Computed values

Compound	System	Functional	Remark	E/atom above the bulk metal [eV]
Pd_2 on clean C54 TiSi2(001)	lowest-energy structure found, surface reactions included	r2SCAN+rVV10	this method missed its lab check; may include a change of the surface itself; it reacts with the surface, and a lower structure may well be missing; this method wrongly makes the bulk metal magnetic; the thin slab distorts; the surface is metastable, as it has a lower form	-0.80